r2SCAN gives Mg2V2O7 [P-1] (-1.5% biaxial strain in the (001) plane) (remark: doubtful) a hole effective mass (harmonic mean over directions) of 2.567 mₑ. PBEsol predicts that trigonal Mg2CdZnS4 [#156] (under biaxial strain of +2.4% in the (0001) plane) has a hole effective mass (harmonic mean over directions) of 0.640 mₑ, an energy relative to the unstrained structure of 7.808 meV per atom and an average in-plane stress (tensile positive) of 2.399 GPa. PBEsol gives tetragonal Cd4ZnSeTe4 [#119] a hole effective mass (harmonic mean over directions) of 0.142 mₑ, a G_VRH of 15.75 GPa, a Young's modulus (Voigt–Reuss–Hill average) of 42.32 GPa, a second-order elastic constant C11 of 70.65 GPa and a second-order elastic constant C12 of 26.09 GPa. rVV10 gives monoclinic SiH2Br2 [#15] (under 4 GPa) a hole effective mass (harmonic mean over directions) of 1.226 mₑ. vdW-DF-cx predicts that tetragonal Sr2PdH4 [#139] has a hole effective mass (harmonic mean over directions) of 1.094 mₑ. rVV10 gives monoclinic C10H10F6IN2P [#12] (under biaxial strain of -0.5% in the (100) plane) (remark: doubtful) a hole effective mass (harmonic mean over directions) of 1.633 mₑ. r2SCAN gives monoclinic PbTi4O9 [#5] a hole effective mass (harmonic mean over directions) of 2.857 mₑ, a G_VRH of 25.59 GPa, a Young's modulus (Voigt–Reuss–Hill average) of 69.85 GPa, a ν (Hill average) of 0.365 and a polycrystalline longitudinal elastic wave velocity vl of 5.067 km s⁻¹. rev-vdW-DF2 predicts that Ga4Se3S [P63mc] (at 4.5 GPa) has a hole effective mass (harmonic mean over directions) of 0.218 mₑ. PBEsol predicts that triclinic RbPH [#1] (constrained to the CsPH lattice) (remark: doubtful) has a hole effective mass (harmonic mean over directions) of 2.870 mₑ. rSCAN predicts that cubic LuGaO3 [#221] has a hole effective mass (harmonic mean over directions) of 0.797 mₑ. optB88-vdW predicts that trigonal HfGeSi2O8 [#143] has a hole effective mass (harmonic mean over directions) of 2.309 mₑ. LDA gives RbScTe2 [R-3m] a hole effective mass (harmonic mean over directions) of 0.250 mₑ, a G_VRH of 22.66 GPa, a Young's modulus (Voigt–Reuss–Hill average) of 57.04 GPa, a second-order elastic constant C11 of 68.13 GPa and a second-order elastic constant C12 of 20.44 GPa.